Calculations on the titanium tin oxide TiSnO₄ in #65 with HSE06 yield a formation energy per atom of -2.4 eV/atom.
Calculations on the yttrium hafnium nitride Y₄HfN₅ in #71 with LDA yield a ρ of 7.55 g/cm^3, an energy above the convex hull of competing phases of 20 meV per atom and a DOS at the Fermi level of 0.14 per eV per atom.
Calculations on the (401) face of strontium tungsten oxide Sr₇W₄O₁₉ in #12 with r2SCAN yield a surface energy σ of 0.7 J/m2.
Calculations on the (100) face of strontium magnesium hafnium oxide Sr₂₃MgHf₄O₃₂ in #38 with r2SCAN yield a surface energy σ of 0.6 J/m2.